First-principles data

| compound | space group | system | functional | remark | result |
|---|---|---|---|---|---|
| orthorhombic In₆P₅As | C222 | under biaxial strain of -0.8% in the (001) plane | DFT-PBE | - | energy relative to the unstrained cell 0.911 meV/atom; mean in-plane stress, positive in tension -0.677 GPa |
| cubic perovskite SrCoO3 | Pm-3m | -1% biaxial strain in the (111) plane | SevenNet-l3i5 (machine-learned potential) | - | energy relative to the unstrained cell 1.478 meV/atom; mean in-plane stress, positive in tension -2.060 GPa |
| orthorhombic Hf₂ZrNbO₈ | Pmm2 | +2.4% biaxial (010) strain at constant perpendicular cell length | DFT (LDA) | - | energy relative to the unstrained cell 16.31 meV/atom; mean in-plane stress, positive in tension 10.02 GPa |
| tetragonal ScSi₂TaO₈ | I4̄m2 | +1.5% biaxial (110) strain at constant perpendicular cell length | MACE-MPA-0 (machine-learned potential) | - | energy relative to the unstrained cell 7.371 meV/atom; mean in-plane stress, positive in tension 7.090 GPa |
| monoclinic ordered Cd₀.₇₅Zn₀.₂₅Te | Cm | under biaxial strain of -3% in the (001) plane | DFT-r2SCAN | doubtful | energy relative to the unstrained cell 12.21 meV/atom |
| orthorhombic barium zinc oxysulfide | Cmcm | -3% axial strain along [100] at fixed cross-section | r²SCAN+D3(BJ)-ATM | - | energy relative to the unstrained cell 8.150 meV/atom; uniaxial stress, positive in tension -4.658 GPa |
| Sn₂VSe₆ | - | 2D sheet, biaxially strained in plane by +1.5% | MACE-MPA-0 (machine-learned potential) | - | energy relative to the unstrained cell 3.459 meV/atom; mean in-plane stress, positive in tension 0.853 N/m |
| hexagonal MgCo₆Ge₆ | P6/mmm | +3.6% axial strain along [112̄0] at fixed cross-section | PET-OMAD-S (machine-learned potential) | - | energy relative to the unstrained cell 13.00 meV/atom; uniaxial stress, positive in tension 8.802 GPa |
| tetragonal strontium magnesium tungstate | - | under biaxial strain of -1% in the (001) plane | revPBE+SOC | - | energy relative to the unstrained cell 1.684 meV/atom; mean in-plane stress, positive in tension -2.102 GPa |
| Os3NiSb3As5 | Pm | -3% biaxial strain in the (001) plane, other dimensions held | PET-OMat-S (machine-learned potential) | - | energy relative to the unstrained cell 35.54 meV/atom; mean in-plane stress, positive in tension -10.85 GPa |
| tetragonal EuBi₃ | P4/mmm | under biaxial strain of +0.75% in the (001) plane | DFT-PBEsol | doubtful: the k-mesh, or the interpolation on it, may be too coarse | energy relative to the unstrained cell 0.454 meV/atom; mean in-plane stress, positive in tension 0.254 GPa |
| tetragonal lanthanum copper oxyselenide | P4/nmm | under biaxial strain of -2.4% in the (001) plane | MACE-MPA-0+D3(BJ) (machine-learned potential) | - | energy relative to the unstrained cell 9.233 meV/atom; mean in-plane stress, positive in tension -3.679 GPa |